[r2SCAN] Ca₂Zn₄Al₃ intermetallic (No. 64): plasma frequency = 4.22 eV, rms Fermi velocity = 6.25 ×10⁵ m/s, resistivity times mean free path = 18.4 ×10⁻¹⁶ Ω m², lowest plasma frequency = 3.30 eV, highest plasma frequency = 4.86 eV, resistivity times mean free path along best axis = 14.8 ×10⁻¹⁶ Ω m²
[r2SCAN] sodium manganese rhodium sulfide Na₃MnRh₃S₈ (No. 166): hole mass (in the ab plane) = 2.6 m_e, hole mass (along c) = 1.7 m_e
[HSE06] FLaO (No. 62): calculated least direct gap = 6.56 eV, calculated band gap with spin-orbit coupling = 6.49 eV
[r2SCAN] calcium platinum silicide CaPt₃Si₂ (No. 12): colour CIELAB (L*) = 80, colour CIELAB (a*) = 0.00, colour CIELAB (b*) = 6, colour CIELAB (C*) = 6